Calculated properties

Calculations on one H2 molecule in non-crystalline SiBCN with 8 atom % H (represented by Si28B24N54C8H10) with r²SCAN on r²SCAN+rVV10 geometries (remark: not checked against measurements; the glass is a bond-switching model; for the intact gas, which may also react with the glass) yield a solution energy at the lowest site (from the free gas, negative if bound, median over 5 cells) of -0.06 eV.